Calculated properties

Compound  Symmetry  Theory  Formation enthalpy [eV/atom]  lab value
scacchite (MnCl2)  R-3m  optB86b-vdW  -1.26  formation enthalpy -112 kcal/mol (298 K)